Computed values

Q: What does hybrid DFT (HSE06) give for the sodium lithium oxide NaLiO (P6$_{3}$/mmc)?
A: The calculated smallest direct gap is 4.83 eV.

Task: estimate the hybrid DFT (HSE06) result for P$_{15}$S$_{2}$ (P-1).
Answer: calculated E$_{g}$ 0.88 eV